Sc$_4$C$_2$SbTe in P$\bar{6}$m2 / r2SCAN meta-GGA / Im ε$_{inter}$ at ħω = 3 eV 8.2 / Im ε$_{inter}$ at ħω = 5 eV 7.8
Pt$_3$Ir$_2$La$_8$ in C2/m / r2SCAN meta-GGA / unscreened plasma frequency 2.35 eV / Fermi-surface rms average of v$_F$ 2.95 ×10⁵ m/s / electrical resistivity times electron MFP 28.3 ×10⁻¹⁶ Ω m² / ω$_p$,min 2.26 eV / Drude plasma energy (maximum over directions) 2.49 eV / figure of merit ρλ along the optimal transport axis 25.0 ×10⁻¹⁶ Ω m²